DFT results

Task: estimate the HSE06 hybrid DFT result for interstitial H in amorphous In-Mg oxide (In:Mg = 5:1) (mean over 6 sites with 2 In around the site) (remark: a learned potential made the glass; probably too shallow; leaves out levels buried in the valence band).
Answer: filled Kohn-Sham level of H relative to the conduction band minimum (charge -1) -1.67 eV

Q: What does HISS give for amorphous indium tin oxide (In:Sn = 1:1 in atomic ratio) with interstitial hydrogen (mean over sites) (remark: a learned potential made the glass; leaves out levels buried in the valence band, so may be too shallow)?
A: The filled Kohn-Sham level of H relative to the conduction band minimum (charge -1) is -2.51 eV.